At the DFT (r2SCAN) level, a neutral palladium-on-antimony antisite (PdSb) (10-fold site) in strontium palladium antimonide Sr₃Pd₄Sb₄ (space group Pmmm) (33-site supercell, all Δμ = 0 relative to the elemental phases) shows a formation energy E_f of 1.61 eV. At the PBEsol+D3(BJ) level, a neutral missing zinc atom (VZn) (site 2 of 4) in ZnCdSeTe (space group P1) (32-site supercell, all Δμ = 0 relative to the elemental phases) (remark: doubtful: it includes the strain energy of another functional's geometry) shows a formation energy E_f of 2.79 eV. According to DFT (LDA), Y4LuP5 (space group I4/m) has a mean density of states in a window of roughly ±0.4 eV centred on E_F of 0.128 states/eV per atom. According to DFT-PBEsol, the (100) surface of CsCuBr3 (space group I4/mmm) (14.6 Å film) has a surface energy per unit area of 0.13 J/m^2. According to hybrid DFT (HSE06), substitutional germanium on the carbon site (GeC) (site 2 of 2) in hafnium titanium aluminum carbide Hf₄Ti₂Al₃C₃ (space group C2/c) (substituted fraction x = 1/6) has a substitution energy E_sub of 3.53 eV. At the hybrid DFT (HSE06) level, the sodium copper titanium fluoride NaCuTiF₆ (space group P312) shows a median optical excitation energy of 10.30 eV. At the DFT (r2SCAN) level, substitutional germanium on the boron site (GeB) in Sr₃B₂O₆ (space group R3̄c) (substituted fraction x = 1/8) shows a total spin magnetic moment of the cell of 1 μ_B and a maximum atom-resolved spin moment of 0.119 μ_B. At the DFT (LDA) level, a sheet of Te₂Se (space group P6₃mc) (2-layer) shows an electron band mass of 0.08 m_e. According to r²SCAN+SOC, a (112̄0) slab of intermetallic Sc₄PtAu₂Zn (space group R3̄m) (7.0 Å slab) (remark: doubtful: it includes the strain energy of another functional's geometry) has a surface energy per unit area of 1.30 J/m^2. According to DFT-PBEsol, a (110) slab of Zr₄CN₃ (space group P4/mmm) (6.9 Å slab) has a surface energy per unit area of 1.62 J/m^2. At the DFT-PBEsol level, substitutional silver on the copper site (AgCu) in lanthanum copper oxide LaCuO₃ (space group R3̄c) (substituted fraction x = 1/8) shows a substitution energy E_sub of 1.93 eV. At the hybrid DFT (HSE06) level, a (0001) slab of palladium gold tin antimonide Pd₃AuSn₂Sb₆ (space group R3̄) (11.3 Å slab) shows a vacuum work function of 4.34 eV. At the PET-OMat-S (machine-learned potential) level, the (101) surface of Sn4SbAs2 (space group I-42m) (10.5 Å film) shows a surface energy per unit area of 0.36 J/m^2. According to DFT-PBEsol, substitutional antimony on the selenium site (SbSe) (site 2 of 6) in BiAs₃Se₆ (space group P2₁/m) (substituted fraction x = 1/24) has a substitution energy E_sub of 1.11 eV. According to DFT (r2SCAN), a (001) slab of MnP-type RhGe (9.7 Å slab) has a surface energy per unit area of 1.68 J/m^2. At the DFT (r2SCAN) level, substitutional cadmium on the copper site (CdCu) in zirconium copper sulfide Zr₂CuS₄ (space group I4₁/amd) (substituted fraction x = 1/4) shows a substitution energy E_sub of 0.41 eV. At the PET-OMAD-S (machine-learned potential) level, a (100) slab of lanthanum rhodium phosphide LaRh₂P₂ (space group I4/mmm) (6.2 Å slab) shows a surface energy per unit area of 1.34 J/m^2. According to r²SCAN+rVV10, the (010) surface of Cu2GeS3 (space group Cmc21) (9.6 Å film) has an EA of 4.29 eV. At the DFT (r2SCAN) level, GaAl₃Se₄TeS (space group Pm) shows a hole conductivity effective mass (directional harmonic mean) of 1.507 m_e and an alloy formation enthalpy from the Pmm2 parent compounds Ga₄Se₄TeS and Al₄Se₄TeS of 1.373 meV per atom. According to hybrid DFT (HSE06), a (010) slab of ZnNa₂PH (space group P2₁/m) (9.9 Å slab) has a computed E_g (direct) of 2.472 eV. According to PET-OMAD-S (machine-learned potential), Ba2AuCu (space group Fm-3m) has a polycrystalline longitudinal elastic wave velocity v_l of 2.545 km/s, a polycrystalline transverse sound velocity of 1.285 km/s and a θ_D from the mean sound velocity of 139.2 K. According to HSE12s+SOC, the (001) surface of MgZrSb (space group I4/mmm) (14.7 Å film) has a computed band gap E_g of 0.00 eV. At the r²SCAN+SOC level, Mo substituting for Pd (site 1 of 2) in PtPd4Se8 (space group R-3m) (6.25% Mo) shows a mean density of states in a window of roughly ±0.4 eV centred on E_F of 0.421 states/eV per atom. According to SOGGA, a neutral missing carbon atom (VC) (next to 6 Zr) in scandium zirconium tin carbide ScZrSnC (space group P3̄m1) (supercell size: 32 atoms) has a mean density of states in a window of roughly ±0.4 eV centred on E_F of 0.468 states/eV per atom.